## Ce-substituted ZrO₂ (monoclinic, P21/c) with a Ce cation fraction of 6.25%, coherent with the (001) plane of the polar phase at -2% biaxial strain, in its own most stable orientation, one SQS supercell (Zr₃₀Ce₂O₆₄)
r²SCAN+rVV10 results
Bader charge of Ce (average): 2.40 e
Bader charge of Zr (average): 2.68 e
Bader charge of O (average): -1.33 e